| crystal | space group | case | functional | remark | quadrupole coupling eQVzz/h of ¹¹⁵In [MHz] | net spin on the atom (in its Voronoi cell) [electrons] |
|---|---|---|---|---|---|---|
| InGaZnO4 | P2/m, monoclinic | Ga_Zn-N_O, Ga and Zn ordered in rows, charge +1, spin 1/2, on the O site with 2 Ga and 2 Zn at a mean 2.03 Å, about Cs symmetry, nucleus: In with 6 O at 2.14 to 2.22 Å, 3.22 Å from the atom with the most spin | r2SCAN on HSE06 geometries | - | 130 | -0.002 |
| cubic In2O3 | - | point defect Zn_In, charge 0, spin 1/2, on the In site with 6 O at a mean 2.19 Å, about C2 symmetry, nucleus: In with 6 O at 2.17 to 2.22 Å, 4.69 Å from the atom with the most spin, mean of 2 alike | PBEsol on HSE06 geometries | a lower, rearranged state exists | 149 | 0.000 |